Calculated properties

BiSSbTe₂ [No. 160], two-dimensional crystal, 2-layer slab by PBE+D3(BJ) => calculated band gap 0.46 eV
CrSn₂ [No. 180], (0001) surface, 12.4 Å slab by DFT-PBE => DOS near E_F (about ±0.2 eV) 0.701 states/eV per atom, spin polarisation of the electronic states near the Fermi level -2.05 %, highest spin moment of any atom 3.572 μB
As₅Au₄P [No. 8] by DFT-r2SCAN => mean nearest-neighbour (NN) distance of phosphorus for a coordination number of 3 2.357 Å, mean nearest-neighbour (NN) distance of arsenic for a coordination number of 3 2.424 Å
SnGe [Pmma] by rVV10 (remark: doubtful) => DOS near E_F (about ±0.2 eV) 0.146 states/eV per atom
SnO2 [P42/nmc], (100) surface, 14.4 Å film by DFT-PBE => calculated band gap 0.36 eV; vs observed: bulk SnO2 (tetragonal): band gap = 3.6 eV (bulk value)
beryllium bromide [No. 72], neutral vacancy on the bromine sublattice, 30 atoms per supercell by rev-vdW-DF2 => net μ_spin per cell 1 μB, highest spin moment of any atom 0.167 μB
AsIn₃PSb [No. 156], substitutional sulfur impurity at the arsenic site (site 2 of 2), doped with 25% sulfur by DFT-PBEsol => unit cell dimension a 4.391 Å, unit cell dimension c 21.13 Å, mean dopant-site bond length (CN = 4) 2.627 Å, relative change in volume per atom 0.268 %
Bi2Sb2Te5Se [Cm] by DFT-PBE => formation energy -0.20 eV/atom
Cl₄Cs₃Rb [No. 65] by HSE03 => calculated largest eigenvalue gap in the neighborhood of the Fermi level 6.025 eV, calculated gap between the highest occupied and lowest unoccupied levels 6.025 eV
Pb₄SSe₂Te, two-dimensional crystal by DFT-PBE (remark: doubtful) => electron affinity χ 3.27 eV
sodium lanthanum oxide [No. 166], (11-20) surface, 5.5 Å slab by PBE+D3 (remark: doubtful: it includes the strain energy of another functional's geometry) => γ_surf 1.50 J m-2
4H-germanium [No. 194], phosphorus on a lattice site (site 1 of 2), sublattice concentration 1/32 by DFT-r2SCAN (remark: doubtful: it includes the strain energy of another functional's geometry) => substitution energy 0.49 eV